Simulation summary

compound	symmetry	case	theory	remark	result
Pb2SSe	Pmm2	-	DFT-LDA	-	formation energy -0.55 eV per atom
titanium tin oxide (Ti3SnO8)	Immm	-	r2SCAN meta-GGA	-	volume 10.8 Å³ per atom
As2AlB3N6	P3m1	at 4 GPa	DFT (PBE)	-	density of states within about 0.4 eV of the Fermi level 0.175 states/eV per atom
ordered InSb0.25P0.75	P-43m	+2.4% (001) biaxial strain, out-of-plane dimension fixed	DFT-LDA	without LO-TO splitting	highest zone-center phonon frequency 284 cm⁻¹